compound; theory; remark; 0 K thermochemical threshold energy [eV]
the gas-phase ion-pair formation e⁻ + RuMe(CO)2 → RuMe(CO)⁻ + CO⁺ + e⁻; CCSD(T)//ωB97X-D3(BJ); "not checked against measurements; a ground state's spin is unsure"; 14.34
gas-phase dissociative electron attachment e⁻ + InCl(OMe) → InCl + OCH3⁻; CCSD(T)//ωB97X-D3(BJ); not checked against measurements; -0.51
dissociative electron capture by gaseous SiCl₂(OH) to form the SiCl₂⁻ anion and neutral OH; CCSD(T)//ωB97X-D3(BJ); not checked against measurements; 2.38
gas-phase dissociative electron attachment e⁻ + Co(allyl)(CO)3 → Co(allyl)(CO)2⁻ + CO; PBE0-D3(BJ)//ωB97X-D3(BJ); "not checked against measurements; the double hybrid and the other functionals disagree"; 0.14